Crystal, Space group, System, Method, Remark, Result
BiFeSe3O9(001) surface, "P212121, orthorhombic", Se termination above O, r2SCAN+U, -, "Se surface-atom displacement along the outward normal, referenced to the slab center 0.10 Å"
ZnGaInO4, "P2/m, monoclinic", "complex of a Zn antisite on the Ga site and Si replacing Ga, compositionally ordered alloy", HSE06 hybrid DFT, -, E(0/+) - E_VBM 0.30 eV; E_CBM - E(0/+) 2.69 eV
ferroelectric orthorhombic HfO2, -, complex of Ti replacing Hf and Sr replacing Hf, HSE06 hybrid DFT, the host may rearrange around Sr_Hf–Ti_Hf(0), magnetic moment (q = 0) 0 Bohr magnetons
Y3C(011) surface, "Immm, orthorhombic", half a layer of Y termination above Y and C, r2SCAN+rVV10, -, electron work function 3.02 eV